| compound | system | functional | remark | result |
|---|---|---|---|---|
| interstitial H near the interface of amorphous Al2O3 on amorphous InGa3Zn2O8 | 2.6 Å into the amorphous Al2O3 from interface 1, bonded to 1 O at charge +1, bonded to 1 Al at charge -1 | HSE06 | one site in one model; a metastable level; this method missed its lab check | transition level above valence band of amorphous InGa3Zn2O8 (0/-1) 2.33 eV; transition level below conduction band of amorphous InGa3Zn2O8 (0/-1) 0.53 eV; transition level above valence band of amorphous Al2O3 (0/-1) 2.03 eV; transition level below conduction band of amorphous Al2O3 (0/-1) 3.41 eV |
| O-deficient site (V_O) with added H close to the a-HfO$_{2}$/a-InGa$_{3}$Zn$_{2}$O$_{8}$ interface | z = 5.8 Å into amorphous HfO$_{2}$, with z = 0 at interface 1 | HSE06 | one site in one model; one charge is only metastable; the passivant doesn't stay bonded at the defect; this method missed its lab check | transition level above valence band of amorphous InGa3Zn2O8 (+3/+1) 3.45 eV |